Computed values

| compound | space group | functional | remark | energy of mixing from VS2 and CrS2 in the P-3m1 structure [meV/atom] |
|---|---|---|---|---|
| V<sub>2</sub>CrS<sub>6</sub> | P-31m | r2SCAN+rVV10 | doubtful: the cell and its end members may not have kept one structure | 2.877 |